| compound | space group | case | theory | remark | result |
|---|---|---|---|---|---|
| Na2CdO2 | I4/mmm, No. 139 | - | DD-RSH-CAM | - | computed min. direct gap 4.105 eV |
| TiWNi2Zn2 | P-3m1 | - | GGA-PBEsol | - | compression modulus 190 GPa |
| Ag2SiTeO6 | R3, No. 146 | - | GGA-PBEsol | - | harmonic mean of the directional hole effective masses 1.595 m0; c11 238.4 GPa; c12 111.0 GPa; c13 68.63 GPa; c33 156.9 GPa |
| V6Mo3MnCr2 | Cmmm, No. 65 | - | LDA | - | D(E) averaged from about 0.4 eV below to about 0.4 eV above EF 0.787 states/eV per atom |
| ordered GaAs0.25Sb0.75 | P3m1, No. 156 | - | GGA-PBEsol | - | cell volume per atom 27.0 Å3/atom |
| Ti2N | Cmcm, No. 63 | - | GGA-PBEsol | - | computed electronic band gap 0.00 eV |
| LaPdSi | I4_1md, No. 109 | - | rev-vdW-DF2 | - | D(E) averaged from about 0.2 eV below to about 0.2 eV above EF 0.619 states/eV per atom |
| TiPtSi | F-43m, No. 216 | biaxial ε∥ = +2%, (110) plane | DD-RSH-CAM | - | computed electronic band gap 1.28 eV |
| MgScIrCu | F-43m, No. 216 | - | GGA-PBEsol | - | D(E) averaged from about 0.2 eV below to about 0.2 eV above EF 0.545 states/eV per atom; avg. Fermi velocity vF 4.968 10⁵ m/s; Hill-averaged shear modulus GH 41.47 GPa; modulus of elasticity (Hill average) 112.1 GPa; c11 151.5 GPa; c12 112.8 GPa |
| ScHfAu4 | P4/mmm, No. 123 | - | SOGGA | - | cell volume per atom 17.6 Å3/atom |
| Sc2IrCu | Fm-3m, No. 225 | biaxial ε∥ = +0.8%, (110) plane | r²SCAN | - | cell volume per atom 16.9 Å3/atom |
| Sr2PtZn | R3m, No. 160 | - | r²SCAN | - | intrinsic resistivity at 300 K 15.1 uOhm cm |
| ordered Mg2Sn0.25Ge0.75 | Pm-3m, No. 221 | - | PET-OMAD-S (machine-learned potential) | - | cell volume per atom 22.4 Å3/atom |
| Ru3Ir | Pmm2 | on the lattice of Ru3Ni | OFR2 | - | D(E) averaged from about 0.2 eV below to about 0.2 eV above EF 0.730 states/eV per atom; avg. Fermi velocity vF 6.296 10⁵ m/s |
| B4PAs2Sb | Pmm2, No. 25 | +1% (100) biaxial strain, out-of-plane dimension fixed | GGA-PBEsol | - | computed min. direct gap 0.589 eV |
| Ga2Al5As5Sb2 | R3m, No. 160 | - | PET-OMat-S (machine-learned potential) | - | c44 32.09 GPa; Poisson's ratio (Hill) 0.249; empirical-model Hv 5.445 GPa; longitudinal acoustic velocity (polycrystalline average) 5.072 km/s; polycrystalline transverse sound velocity 2.933 km/s; θD^el 330.4 K |
| Ir2B3 | P6_3/mmc, No. 194 | - | GGA-PBEsol | - | cell volume per atom 10.0 Å3/atom |
| Ta3Pd2 | I4/mmm, No. 139 | biaxial ε∥ = +1%, (001) plane | HSE06 | without LO-TO splitting | highest optical phonon frequency at Γ 189 1/cm |
| Ca2InSn | P4/mmm, No. 123 | - | GGA-PBEsol | - | c33 71.51 GPa; c44 35.42 GPa; Poisson's ratio (Hill) 0.228; longitudinal acoustic velocity (polycrystalline average) 3.918 km/s; polycrystalline transverse sound velocity 2.325 km/s; θD^el 255.9 K |
| LaY2NO2 | P-3m1, No. 164 | in the LaSc2NO2 lattice | LDA | - | D(E) averaged from about 0.2 eV below to about 0.2 eV above EF 0.222 states/eV per atom |
| GaO | I4/mmm, No. 139 | - | PBEsol+D3 | - | cell volume per atom 13.8 Å3/atom |
| AgBa2ReO6 | Fm-3m, No. 225 | - | MACE-MPA-0+D3(BJ) (machine-learned potential) | - | compression modulus 100 GPa |
| Nb2IrRh | P4/mmm, No. 123 | - | SevenNet-0 (machine-learned potential) | - | formation energy -0.42 eV per atom |
| HfNi2Si3 | P-4m2 | - | LDA | doubtful: it includes the strain energy of another functional's geometry | formation energy -0.53 eV per atom |